With an optimally tuned hybrid (PBE-based), we obtain for HN₃ (Cc) an excess of the minimum direct energy gap over E_g as predicted by the optimally tuned hybrid of 0.03 eV, an optimally tuned short-range exact-exchange fraction of 42.9 % and a position variance ⟨r²⟩ − ⟨r⟩² of the tuning Wannier function of 2.18 Å².

Calculations on BeSe₂Zn (I4̄2d) with an optimally tuned hybrid (PBE-based, with a spin-orbit correction) yield an excess of the minimum direct energy gap over E_g as predicted by the optimally tuned hybrid of 0.00 eV.

With an optimally tuned hybrid (PBE-based), we obtain for O₇Sc₂Ti₂ (Fd3̄m) an excess of the minimum direct energy gap over E_g as predicted by the optimally tuned hybrid of 0.02 eV, an optimally tuned short-range exact-exchange fraction of 22.8 % and a position variance ⟨r²⟩ − ⟨r⟩² of the tuning Wannier function of 1.14 Å².

With an optimally tuned hybrid (PBE-based, with a spin-orbit correction), we obtain for AsZn (Pbca) an excess of the minimum direct energy gap over E_g as predicted by the optimally tuned hybrid of 0.45 eV.

Calculations on chalcopyrite BCuS₂ with an optimally tuned hybrid (PBE-based, with a spin-orbit correction) yield an excess of the minimum direct energy gap over E_g as predicted by the optimally tuned hybrid of 0.00 eV.

Calculations on NdTbS3 (Pnma) with an optimally tuned hybrid (PBE-based) (remark: 4f levels left out) yield an excess of the minimum direct energy gap over E_g as predicted by the optimally tuned hybrid of 0.00 eV, an optimally tuned short-range exact-exchange fraction of 30.4 % and a position variance ⟨r²⟩ − ⟨r⟩² of the tuning Wannier function of 2.48 Å².

Calculations on Ca₃Ga₂N₄ (C2/c) with an optimally tuned hybrid (PBE-based, with a spin-orbit correction) yield an excess of the minimum direct energy gap over E_g as predicted by the optimally tuned hybrid of 0.00 eV.

Calculations on Tb₂Te₃ (Fddd) with an optimally tuned hybrid (PBE-based) (remark: 4f levels left out) yield an excess of the minimum direct energy gap over E_g as predicted by the optimally tuned hybrid of 0.02 eV, an optimally tuned short-range exact-exchange fraction of 38.1 % and a position variance ⟨r²⟩ − ⟨r⟩² of the tuning Wannier function of 3.35 Å².

Calculations on delafossite AlCuO₂ (R3̄m) with an optimally tuned hybrid (PBE-based, with a spin-orbit correction) yield an excess of the minimum direct energy gap over E_g as predicted by the optimally tuned hybrid of 0.46 eV.

With an optimally tuned hybrid (PBE-based, with a spin-orbit correction), we obtain for In2Ga3As3S3 (Pmm2) an excess of the minimum direct energy gap over E_g as predicted by the optimally tuned hybrid of 0.00 eV.

Calculations on monoclinic Bi₂O₃ with an optimally tuned hybrid (PBE-based, with a spin-orbit correction) yield an excess of the minimum direct energy gap over E_g as predicted by the optimally tuned hybrid of 0.18 eV.

With an optimally tuned hybrid (PBE-based, with a spin-orbit correction), we obtain for AlInTe₃ (Cc) an excess of the minimum direct energy gap over E_g as predicted by the optimally tuned hybrid of 0.21 eV.